Simulation summary

clean Ru(0001) vs. a-Si3N4, σ(NH2) = 4.3 nm⁻², σ(NH) = 4.3 nm⁻², initial uptake of tricarbonyl(2,3-dimethylbutadiene)ruthenium after the inhibitor trimethoxy(propyl)silane (100 Pa; a layer with a one-molecule gap in each cell wherever it stays), under 10 Pa of precursor by transition-state theory on rev-vdW-DF2//r2SCAN+rVV10 (no better than guessing on published processes) (remark: this method missed its lab check on sticking probabilities; first steps on ideal surfaces, not a film's selectivity; one patch of a glass that a learned potential made; the slab has a lower form; this approach missed its lab check on selectivity; uptake on Ru(0001) is rough) → log10[uptake rate on Ru(0001) / uptake rate on Si3N4] at 150 °C 17.5, log10[uptake rate on Ru(0001) / uptake rate on Si3N4] at 250 °C 15.0, log10[uptake rate on Ru(0001) / uptake rate on Si3N4] at 350 °C 13.3